Computed values

As measured, WTe2 (1T', 6-layer polytype) has a band gap of 0.06 eV (quantum spin Hall monolayer on bilayer graphene/6H-SiC, ARPES). Calculations on 2H-WTe<sub>2</sub> with GW (G₀W₀@PBE) yield a calculated E<sub>g</sub> of 1.1 eV. Calculations on Pt<sub>2</sub>CoNiSi<sub>8</sub> [R3m, No. 160] with SevenNet-l3i5 (machine-learned potential) yield a B<sub>0</sub> of 156 GPa.